r2SCAN run on Cs₂ZnCl₄F (No. 123) (remark: doubtful: the cell and its end members may not have kept one structure) finished: Cs₂ZnF₅–Cs₂ZnCl₅ mixing energy (P4/mmm endmembers as reference) = 24.33 meV/atom